Simulation summary

Tl2Pa3Se8 (C2/m) was studied in r2SCAN+rVV10, where its saturation magnetisation μ_0M_s equals 0.027 T. Within DFT (r2SCAN), cubic Ba₂CrH₆ (Fm3̄m) is found to have a saturation magnetisation μ_0M_s of 0.28 T and a spin polarization P at the Fermi energy of -36 %. rhombohedral Nb₃CrFe₈ (R3m) was studied in DFT (r2SCAN), where its saturation magnetisation μ_0M_s equals 1.41 T and its spin polarization P at the Fermi energy equals 18 %. RhPd3Cu2 (P4/mmm) was studied in DFT (r2SCAN), where its saturation magnetisation μ_0M_s equals 0.25 T and its spin polarization P at the Fermi energy equals -33 %. Within DFT (r2SCAN), tetragonal CrMn₂Ni₉ (P4/mmm) is found to have a saturation magnetisation μ_0M_s of 1.27 T and a spin polarization P at the Fermi energy of -5 %. monoclinic Mn₂Cr(PO₄)₃ (C2/c) was studied in r2SCAN+U, where its saturation magnetisation μ_0M_s equals 0.17 T. Within DFT (r2SCAN), trigonal Mo₃MnAl₂C₂ (P3m1) is found to have a saturation magnetisation μ_0M_s of 0.25 T and a spin polarization P at the Fermi energy of -30 %. Rb3Sr2NpO6 (C2/m) was studied in r2SCAN+U, where its saturation magnetisation μ_0M_s equals 0.10 T. Within DFT (r2SCAN), tetragonal Fe₄Pd₁₅Pt (P4/mmm) is found to have a saturation magnetisation μ_0M_s of 0.76 T and a spin polarization P at the Fermi energy of -58 %. Within DFT (r2SCAN), monoclinic Sr₂CdPtO₆ (P2₁/c) is found to have a saturation magnetisation μ_0M_s of 0.17 T and a spin polarization P at the Fermi energy of -100 %. K2MgPu2Se6 (C2/m) was studied in r2SCAN+rVV10, where its saturation magnetisation μ_0M_s equals 0.28 T. trigonal EuAg₂Te₂ (P3̄m1) was studied in r2SCAN+rVV10, where its saturation magnetisation μ_0M_s equals 0.58 T. Within r2SCAN+rVV10, Rb2Pa2UTe6 (C2/m) is found to have a saturation magnetisation μ_0M_s of 0.16 T and a spin polarization P at the Fermi energy of 100 %. Within DFT (r2SCAN), tetragonal CrRh₅Pd₂ (I4/mmm) is found to have a saturation magnetisation μ_0M_s of 0.051 T and a spin polarization P at the Fermi energy of 33 %. Within DFT (r2SCAN), MnCoZn (P3m1) is found to have a saturation magnetisation μ_0M_s of 1.57 T and a spin polarization P at the Fermi energy of -56 %. Within r2SCAN+U, rhombohedral La₂CuNiO₆ (R3̄) is found to have a saturation magnetisation μ_0M_s of 0.10 T and a spin polarization P at the Fermi energy of -100 %. orthorhombic NiPdPt (Cmcm) was studied in DFT (r2SCAN), where its saturation magnetisation μ_0M_s equals 0.47 T and its spin polarization P at the Fermi energy equals -66 %. YHfCu2Ga2 (P-6m2) was studied in DFT (r2SCAN), where its saturation magnetisation μ_0M_s equals 0.078 T and its spin polarization P at the Fermi energy equals 6 %. Within DFT (r2SCAN), hexagonal Sc₁₀Ga₃Bi₃ (P6̄2m) is found to have a saturation magnetisation μ_0M_s of 0.026 T and a spin polarization P at the Fermi energy of -1 %. Eu2Co12P7 (P-6) was studied in DFT (r2SCAN), where its saturation magnetisation μ_0M_s equals 0.99 T and its spin polarization P at the Fermi energy equals 76 %. Within DFT (r2SCAN), trigonal Ba₃Ga₂NbO₉ (P3̄m1) is found to have a saturation magnetisation μ_0M_s of 0.060 T and a spin polarization P at the Fermi energy of -100 %. tetragonal VPdPt₁₄ (P4/mmm) was studied in DFT (r2SCAN), where its saturation magnetisation μ_0M_s equals 0.010 T and its spin polarization P at the Fermi energy equals 15 %. monoclinic EuAsO₂Br (P2₁/m) was studied in DFT (r2SCAN), where its saturation magnetisation μ_0M_s equals 0.79 T. hexagonal TiCrAs (P6̄2m) was studied in DFT (r2SCAN), where its saturation magnetisation μ_0M_s equals 0.55 T and its spin polarization P at the Fermi energy equals 51 %. Within DFT (r2SCAN), orthorhombic FePd₈Zn₂ (Immm) is found to have a saturation magnetisation μ_0M_s of 0.33 T and a spin polarization P at the Fermi energy of -37 %. Within r2SCAN+rVV10, monoclinic Rb₂Cr₂UTe₆ (C2/m) is found to have a saturation magnetisation μ_0M_s of 0.24 T. Within DFT (r2SCAN), La3Co2Ge2 (Immm) is found to have a saturation magnetisation μ_0M_s of 0.15 T and a spin polarization P at the Fermi energy of -10 %. YScC (C2/m) was studied in r2SCAN+rVV10, where its saturation magnetisation μ_0M_s equals 0.056 T and its spin polarization P at the Fermi energy equals -8 %. Sr4MnP4 (P42/nmc) was studied in r2SCAN+rVV10, where its saturation magnetisation μ_0M_s equals 0.14 T and its spin polarization P at the Fermi energy equals 100 %. Within DFT (r2SCAN), pyrite-type cobalt ditelluride is found to have a saturation magnetisation μ_0M_s of 0.18 T and a spin polarization P at the Fermi energy of 86 %. monoclinic Cs₂UBr₅F (Cm) was studied in r2SCAN+U, where its saturation magnetisation μ_0M_s equals 0.067 T. Within r2SCAN+U, monoclinic K₃Ce₂EuO₆ (C2/m) is found to have a saturation magnetisation μ_0M_s of 0.44 T and a spin polarization P at the Fermi energy of 100 %.